Simulation summary

| crystal | symmetry | case | functional | remark | result |
|---|---|---|---|---|---|
| ordered RbSr0.5Ca0.5P | P-4m2, no. 115 | - | r2SCAN | - | directional harmonic mean hole mass ⟨1/mh*⟩⁻¹ 1.117 mₑ; shear modulus (VRH average) 10.30 GPa; aggregate Young's modulus Y (VRH) 26.92 GPa; elastic tensor component C11 46.11 GPa; elastic tensor component C12 6.09 GPa; elastic tensor component C13 16.50 GPa |
| FeMoCoPt | P4/mmm, no. 123 | 2/2 SL | WC | - | density of electronic states g(E) within roughly 0.4 eV on either side of the Fermi level 0.936 states/eV per atom; spin polarization near the Fermi level -12.70 %; largest on-site spin moment 2.618 Bohr magnetons |
| Ti5Cr | P-62m | - | optB88-vdW | doubtful: it includes the strain energy of another functional's geometry | enthalpy of formation 0.15 eV per atom |
| NiHgGa | P42/mmc, no. 131 | - | PBEsol | - | volume 17.1 Å3/atom |